With GGA-PBEsol, we obtain for rhombohedral Sr2CaIn4O9 (No. 155) (remark: doubtful: the cell and its end members may not have kept one structure) an E_mix (ref. Sr3In4O9 and Ca3In4O9, both R32) of 9.125 meV/atom.